First-principles data

Within PBE+D3(BJ), HfVSe4 (P2/m) is found to have a formation enthalpy of -0.96 eV atom⁻¹.
CoCu2Al6 (I4/mmm) (at 3 GPa) was studied in PW91, where its V/N equals 15.5 Å³/atom.
WP (P-6m2) (biaxially strained by +3% in the (0001) plane, cell otherwise fixed) was studied in PET-OMat-S (machine-learned potential) (remark: without LO-TO splitting), where its maximum zone-center phonon frequency (no LO-TO splitting) equals 363 cm-1.
Within DFT-PBE, wurtzite SiGe (P63mc) (remark: doubtful: it includes the strain energy of another functional's geometry) is found to have a relative total energy (Cm phase taken as zero) of 24.07 meV/atom.
W2GeSi3 (Aem2) was studied in DFT-PBEsol, where its formation enthalpy equals -0.32 eV atom⁻¹.
Within DFT-PBE, TaSbO5 (P2/m) is found to have a V/N of 14.1 Å³/atom.
InScN2 (P3m1) was studied in PW91 (remark: doubtful), where its hole effective mass m_h* harmonically averaged over directions equals 0.582 m₀.
A sheet of InGaSSe (+1% biaxial strain in its plane) was studied in DFT-r2SCAN, where its energy relative to the unstrained structure equals 1.600 meV/atom, its mean normal membrane stress (tension positive) equals 0.879 N/m and its hole effective mass m_h* harmonically averaged over directions equals 2.766 m₀.
Within DFT-PBEsol, TiSi3O8 (R-3m) (-1.5% (11-20) biaxial strain) is found to have a relative change in the (11-20) interplanar spacing of 1.639 %.
Within DFT-PBEsol, Ta2NbWCo12 (I4/mmm) (+1.6% biaxial strain in the (001) plane) is found to have a relative change in the (001) interplanar spacing of -1.476 %.
Within DFT-PBE, SnSi3O8 (C2) (on the lattice of GeSi3O8) is found to have a calculated bandgap energy of 3.44 eV.
WSeTe (P63mc) was studied in GW (G0W0 from PBE), where its calculated direct band gap equals 1.714 eV.
Within DFT-PBE, CeSi (Pnma) (-3% axial strain in the [010] direction) is found to have a maximum first-shell bond length around cerium of 3.238 Å and a mean transverse strain ε_trans of 0.778 %.
Within GW (G0W0 from PBE), In3P2As (P3m1) is found to have a calculated bandgap energy of 0.66 eV.
BaPbSn2O6 (Pmm2) was studied in DFT-PBEsol, where its V/N equals 14.0 Å³/atom.
BaGaSnH (P3m1) was studied in MACE-MPA-0 (machine-learned potential), where its V/N equals 24.3 Å³/atom.
ZrTaC2 (P4/mmm) (+2.25% shear, axes [001] and [110]) was studied in PET-OMAD-S (machine-learned potential), where its energy relative to the unstrained structure equals 2.282 meV/atom and its shear stress τ equals 2.868 GPa.
γ-Ca2SiO4 (+2.4% (010) biaxial strain) was studied in DFT (LDA), where its calculated direct band gap equals 4.124 eV.
Within DFT-r2SCAN, Ga3AsP2O12 (C2) (+0.8% (100) biaxial strain) (remark: without LO-TO splitting) is found to have a maximum zone-center phonon frequency (no LO-TO splitting) of 1184 cm-1.
W5Te8 (P-3m1) was studied in LAK, where its calculated bandgap energy equals 0.00 eV.
LiBi2 (Cmcm) was studied in DFT-PBE, where its V/N equals 28.2 Å³/atom.
Within DFT-PBEsol, Ta3NbO10 (Amm2) (-3.6% (001) biaxial strain) is found to have an effective mass of electrons of 1.25 m₀.
Within DFT-r2SCAN, Ga5AlN6 (Cm) (-3.6% (001) biaxial strain) is found to have a calculated bandgap energy of 2.85 eV.
Mo4AlC3 (P63/mmc) (ε = +3% along [11-20], all other strain components zero) was studied in DFT-PBEsol, where its DOS within ~0.4 eV of E_F equals 0.627 states/eV per atom, its energy relative to the unstrained structure equals 9.912 meV/atom and its uniaxial normal stress (compression negative) equals 9.512 GPa.